Calculated properties

* wurtzite-structure AlN containing 16.7 at.% calcium and 16.7 at.% zirconium relative to total cations, (0001) film, +2% biaxial strain, one Al32Ca8Zr8N48 SQS: PBEsol (remark: the same calculation in r2SCAN+rVV10 missed its lab check) in-plane optical dielectric constant (perpendicular to c) 5.64, extraordinary component of the high-frequency dielectric tensor, E ∥ c 5.87
* clean anatase TiO2(001) with adsorbed TiCl4, coverage 0.78 per nm², reacted: split into TiCl2 (on O) and 2 × Cl (on Ti), 2 Ti-Cl bonds opened: RPBE-D3//r²SCAN+rVV10 (remark: not checked against measurements; the real surface's reconstruction is left out; other products may be lower) adsorption energy with surface reaction, referenced to the gas-phase molecule (exothermic negative) -3.33 eV
* unsupported (100) nanosheet comprising 2 cationic layers of orthorhombic Pbcn-HfO2, Miller indices referred to a 4.9 × 5.7 × 5.2 Å cell, clean surface: r²SCAN+rVV10 (remark: not checked against measurements; the film left that phase as it relaxed, and what it became depends on the search) slab energy in excess of the bulk crystal divided by the total area of both surfaces 1.620 J m-2, energy above the bulk monoclinic (P21/c) polymorph 1622.1 meV per cation, absolute electrostatic potential energy difference between the vacuum regions on either side of the slab 0.00 eV
* Σ3 (55-7)_1/(-1-13)_2 ATGB (rotation axis [1-10]) in diamond-cubic Si: HSE06 (remark: not checked against measurements; a lower structure may exist; may not be converged; the boundary was relaxed in a higher electronic state) work of separation of the interface 2.52 J m-2
* reaction Ru(PhEt)* → Ru(cyclo[C(CHCH3)CHCHCHCHCH])* + H* on Ru(10-11), PhEt: ethylbenzene: harmonic transition-state theory on rev-vdW-DF2 (remark: this method missed its lab check on barriers) log10 k_f(200 °C) in s⁻¹ 8.3, log10 k_f(300 °C) in s⁻¹ 9.1, log10 k_f(400 °C) in s⁻¹ 9.7, 300 °C reverse rate constant per site at unit coverages, log10(k/s⁻¹) 0.9
* surface reaction OCHC(O)O_ads → CHC(O)O_ads + O_ads on single-crystal Cu(111): harmonic transition-state theory on r²SCAN+rVV10//rev-vdW-DF2 (remark: the same calculation in rev-vdW-DF2 missed its lab check on barriers) log10 k_f(200 °C) in s⁻¹ -5.0, log10 k_f(300 °C) in s⁻¹ -2.1, log10 k_f(400 °C) in s⁻¹ 0.0, 300 °C reverse rate constant per site at unit coverages, log10(k/s⁻¹) 3.5
* Si(nPr)Cl3 adsorbed on bare α-MoO3(010), coverage 0.77 per nm², intact: r²SCAN+rVV10 (remark: not checked against measurements) E_ads (negative for stable adsorption) -0.42 eV
* the gas-phase dissociative ionization e⁻ + Ir(C5Me5)(cod) → Ir(C5Me5)⁺ + cod + 2 e⁻, cod: 1,5-cyclooctadiene: PBE0-D3(BJ)//ωB97X-D3(BJ) (remark: not checked against measurements) thermochemical onset at 0 K 10.92 eV
* cubic AlSc [Pm-3m], V_Al–O complex, O adjacent to 1 Al and 4 Sc: r²SCAN+rVV10 on rescaled r²SCAN geometries (remark: not checked against measurements) E_b of interstitial O to the vacancy (no ZPE, E_b > 0 for attraction) 0.62 eV, trapping energy of interstitial oxygen at the vacancy (positive if trapping is favourable, including r2SCAN zero-point energy) 0.62 eV
* amorphous form of Ga2O3, O atom (bonded to 3 Ga at 1.81 to 2.08 Å), quenched, defect-free, sample ID 2: LAK on r²SCAN geometries (remark: such values missed their lab check; a learned potential made the glass) ¹⁷O quadrupole coupling C_Q (eQV_zz/h) 4.82 MHz
* Ti-doped m-Hf0.5Zr0.5O2 (P21/c), 6.25 cat% Ti, in-plane lattice fixed to the polar phase's (001) plane at -3% biaxial strain, most stable orientation of this phase, one Hf15Zr15Ti2O64 special quasirandom structure: PBEsol (remark: not checked against measurements) mean static k value at fixed strain 19.3, static ε^S_33 in the film frame, long axis along the normal and twofold axis in the plane 16.2, average high-frequency dielectric constant ε_∞ 5.32, lowest principal static dielectric constant at constant strain 15.8, median principal value of the static relative permittivity tensor, constant strain 20.3, maximum principal static dielectric constant, strain-clamped 21.7
* aqueous cleavage of the As-O bond of As(OH)2-OAs(OH)2 (a cluster model of the native oxide of a III-V compound of As) by HF, reactants plus 3 explicit H2O, etchant conc. 1 M, direct non-adduct route: PBE0-D3(BJ)/SMD//B3LYP-D4 (remark: this method missed its lab check; the change with temperature is unreliable) log10 of the Eyring rate constant per bond (s⁻¹) at 80 °C and 1 M etchant 0.9
* amorphous In-Ga-Zn-O (In:Ga:Zn = 2:1:1), O atom (bonded to 2 In and 1 Zn; 3.09 Å from the defect) at interstitial H (charge -1; as H on metal; nearest metals Ga at 1.6 Å, Zn at 2.4 Å, In at 2.7 Å, In at 3.3 Å and In at 3.3 Å): HSE06 on r²SCAN geometries (remark: such values missed their lab check; a learned potential made the glass; usually not the lowest form at this charge) ¹⁷O quadrupole coupling C_Q (eQV_zz/h) 5.56 MHz
* zinc-blende SeZn, Mg replacing Zn (MgZn), charge state 0, 1×10²⁰ defects per cm³: r²SCAN + T-matrix and Boltzmann transport (remark: this method missed its lab check) average defect scattering rate of 0.5 THz phonons from the force-constant difference alone 0.0068 ns⁻¹, average defect scattering rate of 1 THz phonons from the force-constant difference alone 0.18 ns⁻¹, average defect scattering rate of 1.5 THz phonons from the force-constant difference alone 2.7 ns⁻¹, average defect scattering rate of 2 THz phonons from the force-constant difference alone 12 ns⁻¹, average defect scattering rate of 3 THz phonons from the force-constant difference alone 3.3 ns⁻¹
* one added water molecule (whole or as two hydroxyls) in amorphous In-Ga oxide (In:Ga = 1:2), at a site beside a void where it rests at charge 0 as two hydroxyls, with O bonded to Ga at 1.92 Å, Ga at 2.12 Å, In at 2.48 Å, and O bonded to Ga at 1.98 Å, Ga at 1.98 Å, Fermi level at the conduction band minimum, against water vapour: DD-PBE0 (remark: a learned potential made the glass; not checked against measurements, and a related check on crystals missed; without dispersion; one site in one model) ΔE_f (charge 0) -0.94 eV
* reactant complex (RC) for HN(CH3)2 + Si(OCH3)(OSiH3)3 → Si(OH)(OSiH3)3 + N(CH3)3 in the gas phase, singlet; second reactant: a molecular model of a methoxy group; surface modeled: silica: r²SCAN-D4//ωB97X-D3(BJ) (remark: not checked against measurements) enthalpy relative to the separated reactants at 298 K -26.1 kJ/mol
* amorphous form of InGaZnO4, O atom (neighbours Zn at 2.06 Å (which has 4 O), In at 2.11 Å (5 O), In at 2.15 Å (5 O), In at 2.24 Å (6 O); 2.32 Å from the defect) at an O vacancy (charge +2; the missing O was bonded to 2 In, 1 Ga and 1 Zn; nearest metals In at 2.3 Å, In at 2.3 Å, Zn at 2.5 Å, Ga at 2.9 Å and Ga at 3.2 Å): LAK on r²SCAN geometries (remark: such values missed their lab check; a learned potential made the glass; the sign means little, as η is near 1) ¹⁷O quadrupole coupling C_Q (eQV_zz/h) -1.87 MHz, EFG asymmetry parameter η 0.76
* anti-aligned PtS2 bilayer in the AbC AcB registry, stacking order: bottom → top, anions: uppercase, doping: symmetric dual gate, carrier temperature: 300 K, geometry: fixed, step: top vacuum − bottom vacuum, each extrapolated to midway between the outermost atoms: rev-vdW-DF2 with spin-orbit coupling (remark: the same calculation in r2SCAN+rVV10 missed its lab check) out-of-plane potential step at electron sheet concentration n_s = 3×10¹³ cm⁻² 74.4 mV
* amorphous SiO2 surface bearing 4.1 OH groups per nm², reaction O-SiMe(OMe)2* + H2O → O-SiMe(OH)(OMe)* + MeOH (co-reactant's ligand exchange; following O-H* + SiMe(OMe)3 → O-SiMe(OMe)2* + MeOH; the grafted Si is bonded to one O of the surface), cell cross-section 1.45 nm² parallel to the surface: transition-state theory on HSE06-D3(BJ)//r²SCAN+rVV10 (remark: r2SCAN+rVV10 missed its lab check on barriers; one patch of a glass that a learned potential made) log10 r (r in s⁻¹ per free site), from the gas phase at 1 Torr and 100 °C -7.9, log10 r (r in s⁻¹ per free site), from the gas phase at 1 Torr and 200 °C -6.1, log10 r (r in s⁻¹ per free site), from the gas phase at 1 Torr and 300 °C -4.9, log10 r (r in s⁻¹ per free site), from the gas phase at 1 Torr and 400 °C -4.0, log10 k_ads→TS (k in s⁻¹) at 100 °C -3.2, log10 k_ads→TS (k in s⁻¹) at 200 °C -0.2
* an isolated pair of neutral Cu and Pt atoms, lowest electronic state found, spin-unrestricted: scalar-relativistic r²SCAN difference between the numbers of majority- and minority-spin electrons at 1.4 Å 1, difference between the numbers of majority- and minority-spin electrons at 1.5 Å 1, difference between the numbers of majority- and minority-spin electrons at 1.6 Å 1, difference between the numbers of majority- and minority-spin electrons at 1.8 Å 1, difference between the numbers of majority- and minority-spin electrons at 2 Å 1, difference between the numbers of majority- and minority-spin electrons at 2.2 Å 1
* gas-phase ion-pair formation e⁻ + GaMe3(PH3) → GaMe3⁻ + PH3⁺ + e⁻: r²SCAN-D4//ωB97X-D3(BJ) (remark: not checked against measurements) thermochemical onset at 0 K 10.05 eV
* TiI4 adsorbed on TiN(100) exposing both N and Ti atoms: RPBE//rev-vdW-DF2 (remark: the same calculation in rev-vdW-DF2 missed its lab check on binding energies; an adsorbed state has a lower form, perhaps behind a barrier) Gibbs adsorption energy within the harmonic approximation at 200 °C and 10 Pa 0.63 eV, Gibbs adsorption energy within the harmonic approximation at 300 °C and 10 Pa 0.90 eV, Gibbs adsorption energy within the harmonic approximation at 400 °C and 10 Pa 1.16 eV
* F on O's site in amorphous In-Zn oxide (In:Zn = 1:5), at an O site originally bonded to Zn at 1.98 Å, In at 2.09 Å, In at 2.10 Å, Fermi level at the conduction band minimum, against ½F2 and ½O2: HISS (remark: a learned potential made the glass; not checked against measurements; one site in one model; includes a lasting rearrangement of the glass) ΔE_f (charge -1) -0.81 eV
* gas-phase DEA reaction BiBr2 + e⁻ → BiBr + Br⁻: r²SCAN-D4//ωB97X-D3(BJ) (remark: not checked against measurements) thermochemical onset at 0 K -0.97 eV